{"formula": "Fe1 Mn1 Ni6", "sg": "P4/mmm", "xc": "GGA-PBEsol", "electronic density of states near the Fermi level (within about 0.2 eV) [states/eV per atom]": 0.760, "spin polarization near EF [%]": -32.84, "largest local magnetic moment (spin contribution) [Bohr magnetons]": 3.211}
{"formula": "Al1 Ga1 Se3", "sg": "Cm", "xc": "GGA-PBEsol", "avg. 1NN shell distance (Se site) [angstrom]": 2.523}
{"formula": "WSnS4", "sg": "I-4", "xc": "GGA-PBEsol", "formation energy from the elements [eV/atom]": -0.4}
{"formula": "C2 Si1 Ti1", "sg": "P3m1", "xc": "PET-OMat-S (machine-learned potential)", "atomic volume [Å³ per atom]": 12}